| Crystal | Symmetry | Functional | Remark | Result |
|---|---|---|---|---|
| Hf5W | P4/mmm | HISS | - | elastic modulus C$_{33}$ 137.8 GPa; elastic modulus C$_{44}$ 68.40 GPa; Hill-averaged Poisson ratio 0.311; longitudinal acoustic velocity (polycrystalline average) 3.681 km s⁻¹; v$_t$ (polycrystal) 1.926 km s⁻¹; Debye temperature derived from elastic moduli 230.1 K |
| BaSr$_2$Mg$_2$O$_5$ | C2/m, No. 12 | PBEsol | doubtful | directional harmonic mean hole mass ⟨1/m$_h$*⟩⁻¹ 0.916 m0 |
| NbWMo$_4$ | Cmm2, No. 35 | PET-OMAD-S (machine-learned potential) | - | bulk modulus B 245 GPa |
| CGe3 | P-4m2 | HSE06 | - | near-Fermi-level density of states (DOS, window half-width ≈ 0.2 eV) 0.023 states/eV per atom |